Simulation summary

amorphous SiO2 film surface with an areal OH density of 4.1/nm², tricarbonyl(trimethylenemethane)ruthenium adsorbed on a full inhibitor layer of 1,3-diisopropylimidazol-2-ylidene (bound by IiPr + H* → C9H17N2*; 0.7 per nm²), 1.45 nm² cell, gas at 10 Pa / transition-state theory on r²SCAN+rVV10 (remark: not checked against measurements; one patch of a glass that a learned potential made; the slab has a lower form; with estimated vibrations) / log10 of the equilibrium site occupancy (fraction of sites) by the intact molecule at 250 °C, neglecting reactions -8.0
amorphous HfO2 with 6.7 OH per nm², reaction O-H* + Hf(NMe2)4 → O-Hf(NMe2)3* + HNMe2 (Hf(NMe2)4 = tetrakis(dimethylamido)hafnium) at a full inhibitor layer of dichlorodimethylsilane (bound by SiMe2Cl2 + H* → SiC2H6Cl* + HCl; 3.3 per nm²), 1.19 nm² cell / r²SCAN+rVV10 (remark: one patch of a glass that a learned potential made) / H–N distance of the forming or breaking bond in the activated complex 1.32 Å / Hf–O distance of the forming or breaking bond in the activated complex 3.55 Å / O–H distance of the forming or breaking bond in the activated complex 1.21 Å / Hf–N distance of the forming or breaking bond in the activated complex 2.21 Å
TiN(111) with θ(O) = 1 at the next N sites and θ(H) = 1/3 on top of the O, H2O adsorbed on a full inhibitor layer of trimethoxy(propyl)silane (bound by Si(nPr)(OMe)3 + H* → SiC5H13O2* + CH4O; 1.8 per nm²), 1.62 nm² cell / transition-state theory on optB88-vdW//r²SCAN+rVV10 (remark: r2SCAN+rVV10 missed its lab check on layers' densities and losses) / Arrhenius activation energy E_a,des for desorption of the intact molecule, T = 250 °C 0.60 eV / base-10 logarithm of the rate constant for desorption of the intact molecule in s⁻¹ at 150 °C 8.3 / base-10 logarithm of the rate constant for desorption of the intact molecule in s⁻¹ at 250 °C 9.7 / base-10 logarithm of the rate constant for desorption of the intact molecule in s⁻¹ at 350 °C 10.6 / base-10 logarithm of the rate constant for desorption of the intact molecule in s⁻¹ at 450 °C 11.2
W(110)-(2×1)-O (0.5 ML, threefold hollow sites), reaction Hf(NMe2)4 → C8H23HfN4* + H* (by C-H scission, on the surface's metal atoms; Hf(NMe2)4 = tetrakis(dimethylamido)hafnium) at a full inhibitor layer of aniline (bound by aniline → C6H6N* + ½ H2; 3.5 per nm²), 1.70 nm² cell / r²SCAN+rVV10 (remark: not checked against measurements) / saddle-point energy relative to the isolated reactants 1.04 eV / activation barrier relative to the adsorbed state 1.71 eV / E_TS(inhibited) − E_TS(uninhibited), each at its best site 3.44 eV